At the DFT-PBE level, tetragonal intermetallic MoW₃Pt₆Au₆ (space group I4mm) shows a formation energy from the elements of 0.33 eV atom⁻¹.

According to TPSS, trigonal CdHg₂S₃ (cadmium mercury sulfide) (space group P3m1) (remark: doubtful: it includes the strain energy of another functional's geometry) has a formation energy from the elements of -0.25 eV atom⁻¹.

According to MACE-MPA-0 (machine-learned potential), rhombohedral LiSbTi₂O₆ (space group R3) has a formation energy from the elements of -2.57 eV atom⁻¹.

At the vdW-DF-C09 level, monoclinic Mg₄Zn₂S₃Te₃ (space group Cm) shows a formation energy from the elements of -0.97 eV atom⁻¹.

At the DFT-r2SCAN level, perovskite MgGeO₃ (space group Pnma) shows a formation energy from the elements of -2.30 eV atom⁻¹. Experimentally, MgGeO3 (phase not stated) has a formation enthalpy of -1208.3 kJ/mol, or -2.5046 eV/atom (298 K).

At the SCAN level, orthorhombic CrGe₂SeS₂ (space group Immm) (remark: doubtful: it includes the strain energy of another functional's geometry) shows a formation energy from the elements of -0.37 eV atom⁻¹.

According to DFT-PBE, monoclinic PdPtTe₂ (palladium platinum telluride) (space group C2/m) has a formation energy from the elements of -0.31 eV atom⁻¹.

At the LDA+SOC level, a sheet of GeSb2Se2Te2 (space group R3m) (1 layer) (remark: doubtful: it includes the strain energy of another functional's geometry) shows a formation energy from the elements of -0.10 eV atom⁻¹.

At the r2SCAN+D3(BJ)-ATM level, orthorhombic SrCl₂ (strontium chloride) (space group Pnnm) shows a formation energy from the elements of -2.86 eV atom⁻¹. Experimentally, SrCl2 (Fm-3m) has a formation enthalpy of -829 kJ/mol (298 K).

At the DFT-PBE level, B31 NiSi (remark: doubtful: it includes the strain energy of another functional's geometry) shows a formation energy from the elements of -0.49 eV atom⁻¹. Experiment gives NiSi (Pnma) a formation enthalpy of -85.9 kJ/mol.

At the LAK level, monoclinic Pb₃Sn₂S₅ (lead tin sulfide) (space group C2/m) (remark: doubtful: it includes the strain energy of another functional's geometry) shows a formation energy from the elements of -0.58 eV atom⁻¹.

According to PET-OMAD-S (machine-learned potential), orthorhombic Tl₂Ga₂Se₂TeS (space group Fmm2) has a formation energy from the elements of -0.48 eV atom⁻¹.